Crystal & Symmetry & Method & Remark & Heat of formation [eV per atom] & expt. \\
\hline
Ni$_{2}$Ge & P6$_{3}$/mmc, No. 194 & hybrid DFT (HSE06) & doubtful: it includes the strain energy of another functional's geometry & -0.31 & Ni2Ge (Pnma): formation enthalpy -111 kJ/mol \\
MoAg7 & I4/mmm & vdW-DF2 & not the ground state; doubtful: it includes the strain energy of another functional's geometry & 0.53 & - \\
Mo$_{2}$Al$_{2}$WC$_{5}$ & R3m, No. 160 & SevenNet-0 (machine-learned potential) & - & 0.11 & - \\
PdPt$_{2}$La$_{3}$Mg$_{3}$ & P$\bar{6}$2m, No. 189 & DFT (r2SCAN) & - & -0.88 & - \\
Sn$_{2}$Ag$_{3}$Sb & P4/mmm, No. 123 & DFT (PBEsol) & - & 0.08 & - \\
Bi$_{2}$CoLa$_{4}$ & Cmmm, No. 65 & DFT (r2SCAN) & - & -0.73 & - \\
ScYCs$_{2}$O$_{4}$ & P$\bar{3}$m1, No. 164 & hybrid DFT (HSE06) & - & -2.70 & - \\
TaLiI$_{6}$ & C2/m, No. 12 & r2SCAN+D3(BJ) & - & -0.98 & - \\
WCd$_{3}$N$_{4}$ & I$\bar{4}$2m, No. 121 & RPA@r2SCAN & doubtful: it includes the strain energy of another functional's geometry & 0.04 & - \\
InPd$_{2}$Hf & P4/mmm, No. 123 & r2SCAN+SOC & - & -0.67 & - \\
Au4TeSeS6 & P1 & WC & doubtful: it includes the strain energy of another functional's geometry & 0.16 & - \\
PdCo$_{2}$Nb$_{3}$Si$_{3}$ & P3m1, No. 156 & MS1 & doubtful: it includes the strain energy of another functional's geometry & -0.23 & - \\